Simulation summary

Q: What does HSE give for Pb$_{3}$MgS$_{4}$ [Pmn2$_{1}$]?
A: The calculated E$_{g}$ is 1.34 eV.

Q: What does HSE12 give for VW$_{3}$Se$_{5}$Te$_{3}$ [P3m1]?
A: The calculated E$_{g}$ is 0.00 eV.

Task: estimate the r2SCAN+rVV10 result for CdZn4SeTe4 [Imm2].
Answer: calculated E$_{g}$ 1.56 eV

Q: What does evGW0@r2SCAN give for Sr3GeO [Pnma] (+2.4% uniaxial strain along [010]) (remark: doubtful: the k-mesh, or the interpolation on it, may be too coarse)?
A: The calculated E$_{g}$ is 0.73 eV.

Q: What does PBEsol+D3(BJ)-ATM+SOC give for Sb$_{2}$InSn [P4/mmm] (-3% biaxial strain in the (001) plane, other dimensions held)?
A: The calculated E$_{g}$ is 0.00 eV.

Task: estimate the GGA-PBEsol result for GeSiO$_{3}$ [P2/c].
Answer: calculated E$_{g}$ 3.38 eV

Task: estimate the HISS result for RuCoNi$_{2}$Si$_{8}$ [R-3m].
Answer: calculated E$_{g}$ 0.00 eV

Task: estimate the HSE result for TiNiC$_{2}$ [P4/nmm].
Answer: calculated E$_{g}$ 0.00 eV